First-principles data

## HfTiSi4 (Amm2), neutral Ti-on-Si antisite (site 4 of 4), 30-atom cell, from the pure elements
PET-MAD-S 1.6 (machine-learned potential) results
formation energy: 1.2 eV

## Ge2Si (F222), neutral Si-on-Ge antisite (next to 2 Ge and 2 Si), under -1% of biaxial strain in the (110) plane ({100} on the underlying cubic axes), 30-atom cell, Si-rich
DFT (PBEsol) results
formation energy: 0.0 eV

## SnSi₃O₈ (Cmmm), neutral O interstitial (Oᵢ), 24-atom cell, from the pure elements
MACE-MPA-0 (machine-learned potential) results
formation energy: 3.0 eV

## SnGeO4 (Pmn21), neutral O vacancy (next to 3 Sn), 24-atom cell, from the pure elements
optB88-vdW results
remark: doubtful: it includes the strain energy of another functional's geometry
formation energy: 4.2 eV

## cassiterite (stannic oxide), neutral O vacancy defect (VO), 24-atom cell, Sn-rich
DFT-LDA results
remark: doubtful: it includes the strain energy of another functional's geometry
formation energy: 1.5 eV

## HfTiSi₃Ge (Cm), neutral Si vacancy defect (VSi) (next to 1 Ge, 1 Si and 4 Ti), 24-atom cell, from the pure elements
PET-OMat-S (machine-learned potential) results
formation energy: 0.6 eV

## Hf₃Ti₂N₅ (R3̄m), neutral Hf vacancy defect (VHf) (site 2 of 2), 40-atom cell, from the pure elements
PET-MAD-S 1.6 (machine-learned potential) results
formation energy: 2.7 eV

## VW₂N₃ (R32), neutral vanadium vacancy defect (Va_V), 24-atom cell, from the pure elements
SevenNet-l3i5 (machine-learned potential) results
formation energy: 1.2 eV

## Sn3Ge3N8 (R-3m), neutral Sn vacancy, 28-atom cell, from the pure elements
DFT (PBEsol) results
remark: doubtful
formation energy: 7.0 eV

## AlCu (P4/mmm), neutral Cu vacancy defect (VCu), 32-atom cell, Al-rich
r2SCAN meta-GGA results
formation energy: -0.2 eV

## LiRhAl₂ (Fm3̄m), neutral Al vacancy defect (VAl), 32-atom cell, from the pure elements
PET-OMAD-S (machine-learned potential) results
formation energy: 2.2 eV

## HgCd₃S₃Se (P3m1), neutral S on the Hg site (SHg), 32-atom cell, from the pure elements
r2SCAN meta-GGA results
remark: doubtful: two programs disagree under PBEsol
formation energy: 1.7 eV